DFT results

r²SCAN + a Boltzmann size-effect model predicts that LuNi4B (P6/mmm) ((0001)-oriented single crystal, current direction [11-20], completely diffuse boundary scattering at the surfaces) (remark: not checked against measurements; its bulk resistivity comes from a calculation that missed its lab check) has a thin-film resistivity at 295 K (5 nm thick) of 40.9 μΩ cm, a thin-film resistivity at 295 K (10 nm thick) of 33.9 μΩ cm and a thin-film resistivity at 295 K (20 nm thick) of 30.1 μΩ cm. PBE0-D3(BJ)/SMD//B3LYP-D4 with no outer waters gives the aqueous equilibrium [Hf(OH)2(H2O)6]²⁺ + H2O2 ⇌ [Hf(HO2)(OH)(H2O)5]²⁺ + 2 H2O (ligand, in any protonation state: peroxide) (remark: not checked against measurements, and ωB97M-V/SMD's mean absolute error on binding constants is 8.1 log units) a log10 of the equilibrium constant at 25 °C of 4.7. DFT-PBEsol predicts that randomly placed Mo atoms on Al sites in Mo3Al (Pm-3n) (12% of Al sites, equivalent to 3.1 per 100 total lattice sites) has a density of states at the Fermi level of 0.49 states/(eV atom). LDA on r²SCAN+rVV10 geometries gives a proton bound to O at the 180° domain wall on (100) in polar orthorhombic (Pca21) HfO2 (with the tetragonal pattern kept and the polar layers in register, charge +1, defect at (0.25, 0.25, 0.25) of the non-polar parent's cell, 4-fold O site, one defect per 51 Å² of wall, wall moving with oxygen staying in its cation tetrahedron) (remark: not checked against measurements; depends on the cell's width) a barrier for the same area of wall without the defect of 0.316 eV. HISS gives the V_Si defect in quartz (silica) (P3221) (net magnetization 0 μB (q = 0), 1 μB (q = -1), metastable geometry for q = 0) (remark: may be a broken-symmetry spin state; one charge is never the lowest (negative U); one vibration describes it poorly; the carrier changes its orbital on the way; such barriers missed their lab check, and real ones can be far lower) a Marcus capture barrier (hole capture at charge -1) of 0.54 eV. r²SCAN-D4//ωB97X-D3(BJ) predicts that the gas-phase dissociative electron attachment e⁻ + MoCp2(NH2)2 → MoCp2(NH2) + NH2⁻ (remark: not checked against measurements) has a thermochemical threshold energy at 0 K of 1.48 eV. r²SCAN+rVV10 gives brookite TiO2 with 2 Nd for Ti and 1 O vacancy in 8 formula units (lowest arrangement found, stress-free, space group P-1) (remark: not checked against measurements; the brookite cell is probably only metastable; the brookite cell is partly reconstructed; the brookite cell's phonons weren't tested) a mean bond length of Ti of 1.883 Å, an effective coordination number of Ti of 4.6, a mean bond length of Nd of 2.375 Å and an effective coordination number of Nd of 6.8. r²SCAN+rVV10 predicts that a free-standing (100) film of 6 cation layers cut from rutile (P42/mnm) SnO2 (bare) (remark: not checked against measurements) has a mean bond length of O bound to 2 cations (at the surface) of 2.00 Å, a mean Bader charge of O bound to 2 cations (at the surface) of -1.16 e, a mean bond length of O bound to 3 cations (at the surface) of 2.10 Å and a mean Bader charge of O bound to 3 cations (at the surface) of -1.27 e. ωB97M-V//ωB97X-D3(BJ) predicts that the gas-phase dissociation EtCHO → CH2CHO + CH3 (parent molecule: propanal) (remark: not checked against measurements) has a bond dissociation energy at 0 K of 3.54 eV. DD-PBE0 on HSE06 geometries predicts that interstitial Ti in 4H-SiC (P63mc) (4H polytype, charge +1, spin 3/2, about C3v symmetry, nucleus: Si with 4 C at 1.88 to 1.89 Å, 3.68 Å from the atom with the most spin, mean of 3 alike) has a net spin on the atom (in its Voronoi cell) of 0.016 electrons. PBE0-D3(BJ)//ωB97X-D3(BJ) gives the dissociation of gaseous La(NH2)3 into La(NH2)2 and NH2 (remark: not checked against measurements) a bond dissociation energy at 0 K of 3.89 eV. r²SCAN+rVV10 gives wurtzite AlN with Sc on 25% of the cation sites, with the dopants filling adjacent basal planes in turn (stress-free, Al36Sc12N48 cell, uniform polarization reversal through the layered hexagonal structure) a spontaneous polarization (half the charge switched along c) of 124.2 μC/cm², a mean travel of the anions relative to the cations of 1.211 Å and an effective charge of an anion over its travel of -2.90 e. rev-vdW-DF2//r²SCAN+rVV10 gives the reaction Ir(HCOO)2* → Ir(HCOO)2(g) at the added Ir atom (originally bonded to 3 Ir) on Ir(111) with an adatom (1.59 nm² cell) (remark: not checked against measurements) a desorption energy of the etch product of 4.47 eV. RPBE predicts that the [110]-axis ATGB with a 34.3° tilt angle and (-6 6 5)/(1 -1 -3) boundary planes in CsCl-structure RuAl (remark: not checked against measurements) has a grain boundary energy of 1.6 J/m². ωB97M-V//ωB97X-D3(BJ) (ωB97X-V for some structures) predicts that the metathesis reaction MoOCl4 + Zn(C2H5)2 → MoO(C2H5)Cl3 + Zn(C2H5)Cl in the gas phase has a Eckart tunneling factor at the highest transition state (100 °C) of 1, a Eckart tunneling factor at the highest transition state (200 °C) of 1, a Eckart tunneling factor at the highest transition state (300 °C) of 1 and a Eckart tunneling factor at the highest transition state (400 °C) of 1. DFT-r2SCAN gives Ir5Sn7 (I4mm) (r2SCAN-relaxed structure) a ballistic conductance per area (across the (001) plane) of 0.207 ×10¹⁵ S/m², a ballistic conductance per area (across the (100) plane) of 0.276 ×10¹⁵ S/m², a ballistic conductance per area (across the (110) plane) of 0.280 ×10¹⁵ S/m², a ballistic conductance per area (across the (101) plane) of 0.242 ×10¹⁵ S/m² and a ballistic conductance per area (across the (111) plane) of 0.254 ×10¹⁵ S/m². r²SCAN+rVV10 gives a B atom (bonded to 3 F, and to O of the surface) of intact adsorbed BF3 on amorphous Al2O3 surface with F at an areal density of 7.2 atoms/nm² (surface coverage 0.90 nm⁻²) (remark: one small patch, and a learned potential made the glass; the surface is metastable, as it has a lower form; a bond of the surface opens) a shortest bond length B-F of 1.32 Å, a longest bond length B-F of 1.54 Å, a bond length B-O (to the surface) of 1.43 Å and a height above the adsorbate-free surface's top heavy atom of -0.9 Å. DFT-r2SCAN predicts that the perfect 60° dislocation in zinc telluride (ZnTe) (F-43m) (Burgers vector b = 1/2⟨110⟩, ξ = ⟨110⟩, glide on (111), lowest-energy core configuration among those tried, dipole supercell, d_core–core = 20 Å) (remark: not checked against measurements) has a shortest Zn-Te bond (at the Zn core) of 2.52 Å and a longest Zn-Te bond (at the Zn core) of 2.86 Å. RPBE ΔSCF on r²SCAN+rVV10 geometries gives a Cl atom (bonded to 3 Cu of the surface; one of 2 alike) of reacted InCl3 (split into ClIn (on Cu) and 2 × Cl (on Cu)) on adsorbate-free Cu (111) facet (surface coverage 1.14 nm⁻²) (remark: its lab check passed, but had no case like this; other products may be lower) a core-level Cl 2p3/2 binding energy (from the Fermi level, calibrated to one measured line) of 198.33 eV. RPBE at r²SCAN's lattice gives interstitial H next to interstitial O in HfZrO4 (Pc) (polar orthorhombic phase, Hf and Zr in alternate (001) planes, charge -3, C1 symmetry, local vibrational mode: the 2nd highest of 4) a harmonic wavenumber (96-site cell, one k-point) of 1229 cm-1. PBEsol ΔSCF on r²SCAN+rVV10 geometries predicts that an F atom (bonded to Hf; F-Hf 1.88 Å; one of 3 alike) of intact adsorbed HfF4 on silicon (100) surface in the 2×1 reconstruction with one chlorine atom bonded to each dimer atom (surface coverage 0.85 nm⁻²) (remark: its lab check passed, but had no case like this; at best metastable, as a reacted form is lower) has a core-level F 1s binding energy (from the vacuum level of the adsorbate-free surface, calibrated to one measured line) of 690.42 eV. r²SCAN+SOC + Boltzmann transport with a constant mean free path gives Lu2Mo2C3 (C2/m) (relaxed using the r2SCAN functional, b the shortest axis and a the longest) (remark: the same calculation in r2SCAN missed its lab check; the mean Hall coefficient's sign depends on the scattering that is assumed; so anisotropic that a polycrystal's value can lie far from the mean) an ordinary weak-field Hall coefficient at 295 K (negative if electron-like) (averaged over directions) of 1.76 ×10⁻¹⁰ m³/C. RPBE//r²SCAN+rVV10 predicts that the reaction Si2H6(g) → Si2H5* + H* (dissociative adsorption) at the two atoms of one dimer (bare Si and bare Si) on clean Si(001)-(2×1) with one top-layer Ge neighbour that is not bonded to the reaction site, at the nearest like site (surface supercell of 2.36 nm²) (remark: not checked against measurements) has an adsorption energy before reaction (negative if bound) of 0.13 eV and a reaction energy (from the separated reactants to the product) of -1.57 eV. rev-vdW-DF2 predicts that the reaction cyclo[C(CH3)(SiI)CHCHCHCH]* → (MeCp)* + SiI* on Si-terminated ZrSi2(021) (axes c < a < b) (remark: this method missed its lab check) has an activation barrier from the adsorbed reactant of 0.23 eV.